{"formula": "diniobium nitride", "sg": "P-31m, No. 162", "case": "Cr diffusion via vacancies, occupying the Nb lattice site, associated with a missing Nb atom", "xc": "DFT-r2SCAN", "remark": "this method missed its lab check", "Q at fixed vacancy concentration [eV]": 2.55}